Simulation summary

With TM, we obtain for InSnBi [No. 215] a mean atomic volume of 31 Å³/atom.
With SevenNet-l3i5 (machine-learned potential), we obtain for MgHg3S2Se2 [R-3m] a mean atomic volume of 22 Å³/atom.
With PBEsol, we obtain for CsBaTeF [No. 129] a mean atomic volume of 33 Å³/atom.
Calculations on Cu2MnSiSSe3 [No. 8] with r2SCAN yield a bulk modulus B0 of 71 GPa.
With PET-OMat-S (machine-learned potential), we obtain for Ba2PdGa3 [No. 69] a mean atomic volume of 29 Å³/atom.
Calculations on SrPd4O8 [R-3m] with r2SCAN (remark: doubtful: the cells may be in different spin or electronic states, so their differences needn't come from the stated change) yield a mean density of states in a window of roughly ±0.4 eV centred on EF of 0.788 states/eV per atom.
Calculations on Ta5WMo6 [No. 71] with HSEsol yield a mean density of states in a window of roughly ±0.4 eV centred on EF of 0.495 states/eV per atom.
Calculations on ordered Sr0.5Ca0.5Y2O4 [No. 216] with MS1 yield an average electron effective mass of 0.46 m0.
Calculations on ordered Hf0.25Zr0.25Ti0.5NbGe [No. 38] (under 4 GPa pressure) with TM yield a mean density of states in a window of roughly ±0.4 eV centred on EF of 0.543 states/eV per atom.
Calculations on KHBr2 [No. 140] (sheared by +3% between the [001] and [100] axes) with HSE06 yield a mean distance to the closest neighbouring atom of 2.134 Å, a shortest bond length from K to its first coordination sphere of 3.443 Å and a distance from potassium to the furthest atom in its first coordination sphere of 3.527 Å.
With MACE-MPA-0 (machine-learned potential), we obtain for Pb2Al2O5 [No. 71] (remark: without LO-TO splitting) a maximum zone-center phonon frequency (no LO-TO splitting) of 998 cm^-1.
Calculations on Fe2AgS4 [No. 227] with r2SCAN (remark: not the ground state) yield a mean density of states in a window of roughly ±0.4 eV centred on EF of 0.516 states/eV per atom, a spin polarization near the Fermi level of -62.27 % and a max. atomic spin moment ms of 1.667 μ_B.
Calculations on In3Al2N2As3 [No. 160] (under biaxial strain of -1.2% in the (0001) plane) with r2SCAN yield a strain along the (0001) plane normal of 0.714 %.
With PBEsol+D3(BJ)-ATM+SOC, we obtain for xenon [No. 225] a mean atomic volume of 55 Å³/atom.
With PBEsol, we obtain for Co3Pt5 [Pmm2] (on the lattice of Co3Ni5) a calculated band gap of 0.0 eV.
Calculations on Cs4Li3AgTi2Te8 [No. 5] (under biaxial strain of -2% in the (001) plane) with r2SCAN yield a calculated band gap of 1.6 eV.
Calculations on Mg2ZnHg4Te7 [No. 160] with PET-MAD-S 1.6 (machine-learned potential) yield a min. optical phonon freq. at Γ (imag. as negative) of 12.50 cm^-1.
With PET-OMat-S (machine-learned potential), we obtain for CrTa4NbGe6 [P2/m] (remark: without LO-TO splitting) a maximum zone-center phonon frequency (no LO-TO splitting) of 260 cm^-1.
With PET-OMat-S (machine-learned potential), we obtain for Cd5ZnSe5Te [No. 143] (remark: without LO-TO splitting) a maximum zone-center phonon frequency (no LO-TO splitting) of 186 cm^-1.
With r2SCAN, we obtain for HfCr2TiN2 [Pm] a magnetization M of 0.3 Bohr magnetons per atom.
Calculations on Mg3TaO4 [No. 65] with r2SCAN yield an enthalpy of formation of -2.4 eV per atom.
With r²SCAN+D3(BJ), we obtain for C8O4Te2 [No. 58] (remark: doubtful) an a of 4.245 Å.
Calculations on ordered Cd0.25Zn0.75Te [No. 121] with HSE06 yield a mean atomic volume of 30 Å³/atom.
Calculations on ordered Sn0.25Si0.75O2 [No. 65] with PBEsol yield an a of 6.040 Å, a unit-cell parameter b of 6.222 Å, a c lattice constant of 5.673 Å, a ρ_calc of 5.156 g/cm³ and a mean distance to the closest neighbouring atom of 1.809 Å.